DFT-PBEsol predicts that TiWN (P4/nmm) has a resistivity times mean free path, ρλ (in the basal plane) of 5.575 10⁻¹⁶ Ω m², a resistivity times mean free path, ρλ (along c) of 40.29 10⁻¹⁶ Ω m², a Poisson's ratio (Hill average) of 0.318, a longitudinal speed of sound in a polycrystal of 5.857 km/s, a transverse speed of sound in a polycrystal of 3.027 km/s and an elastic Debye temperature of 444.4 K.
DFT-PBEsol predicts that rock-salt SrTe (Fm-3m) has a shear modulus (Hill average) of 21.79 GPa, a Young's modulus (Hill average) of 54.33 GPa, an elastic constant C11 of 86.39 GPa, an elastic constant C12 of 10.37 GPa and an elastic constant C44 of 14.75 GPa.